Computed values

LDA gives BiMn2O5 (Pbam, No. 55) (remark: in its own antiferromagnetic order) a total magnetic moment per atom of 0.0 μ_B/atom.
rev-vdW-DF2 predicts that CrB-type scandium monosilicide has a heat of formation of -0.9 eV atom⁻¹.